Calculated properties

crystal	symmetry	case	method	remark	result
In-Ga-Zn oxide (amorphous, 4:2:3 metal atomic ratio)	-	In atom (bonded to 6 O at 2.11 to 2.42 Å), defect-free, quenched sample 4	LAK on r2SCAN geometries	such values missed their lab check, which had only other elements; a learned potential made the glass	¹¹⁵In quadrupolar coupling constant C_Q 261 MHz
hafnium disilicide (HfSi₂)	#63	0.2 at.% excess Si	PBEsol + transition-state theory with r2SCAN vibrations	the same calculation in r2SCAN missed its lab check on diffusion in compounds; a lower path may exist	E_a of the net-transport (non-tracer) diffusivity of Hf along a at 300 °C 3.83 eV; base-10 logarithm of the net-transport diffusion coefficient of hafnium along [100], as distinct from its tracer value, in cm²/s at 100 °C -53.4; base-10 logarithm of the net-transport diffusion coefficient of hafnium along [100], as distinct from its tracer value, in cm²/s at 300 °C -35.4; base-10 logarithm of the net-transport diffusion coefficient of hafnium along [100], as distinct from its tracer value, in cm²/s at 400 °C -30.4